HSE06 run on MgCdZn2TeSe3 (space group No. 8) (remark: doubtful: it includes the strain energy of another functional's geometry) finished: excess enthalpy over a mechanical mixture of I-42m MgCdZn2Te4 and I-42m MgCdZn2Se4 = 11.42 meV/atom
HSE06 run on MgCdZn2Te3Se (space group No. 8) (remark: doubtful: it includes the strain energy of another functional's geometry) finished: excess enthalpy over a mechanical mixture of I-42m MgCdZn2Te4 and I-42m MgCdZn2Se4 = 9.420 meV/atom